Q: What does r2SCAN on HSE06 geometries give for Cd(Ga)-Li(i) in gallium nitride (charge +1, spin 1/2, about Cs symmetry, nucleus: Ga with 4 N at 1.92 to 2.00 Å and 1 Li at 2.41 Å, 5.25 Å from the atom with the most spin, mean of 2 alike) (remark: the isotropic part lacks core polarization; in a test radical the isotropic part was over 25% off the all-electron value)?
A: The isotropic ⁶⁹Ga hyperfine coupling a is -20.9 MHz and the axial ⁶⁹Ga hyperfine coupling b (A∥ = a + 2b) is 1.92 MHz.

Q: What does hybrid DFT (HSE06) give for the Cr(Ga) defect in gallium arsenide (charge 0, spin 3/2, about C3v symmetry, nucleus: Ga with 4 As at 2.45 to 2.47 Å, 3.99 Å from the atom with the most spin, mean of 6 alike) (remark: the isotropic part lacks core polarization)?
A: The isotropic ⁶⁹Ga hyperfine coupling a is 21.0 MHz and the axial ⁶⁹Ga hyperfine coupling b (A∥ = a + 2b) is 0.32 MHz.

Q: What does PBEsol on HSE06 geometries give for Be(Ga)-Ti(Ga) in monoclinic gallium oxide (charge +1, spin 1/2, on the Ga site with 4 O at a mean 1.84 Å and the Ga site with 6 O at a mean 2.00 Å, about Cs symmetry, nucleus: Ga with 6 O at 1.94 to 2.10 Å, 4.18 Å from the atom with the most spin, mean of 2 alike) (remark: the isotropic part lacks core polarization)?
A: The isotropic ⁶⁹Ga hyperfine coupling a is -9.41 MHz and the axial ⁶⁹Ga hyperfine coupling b (A∥ = a + 2b) is 0.19 MHz.